According to r2SCAN+rVV10, a free-standing (100) slab of antipolar orthorhombic (Pbca) HfO2 with 12 cation layers (indexing cell: 10.0 × 5.2 × 5.0 Å, adsorbates: none) (remark: not checked against measurements) has a surface energy per unit area (mean of both faces) of 2.4 J/m2, a total energy relative to the bulk m-phase (P21/c) of 348.3 meV per cation, a bulk energy of the parent phase with respect to monoclinic P21/c bulk of 24.0 meV per cation and a size of the vacuum-level shift from one face to the other of 0.00 eV.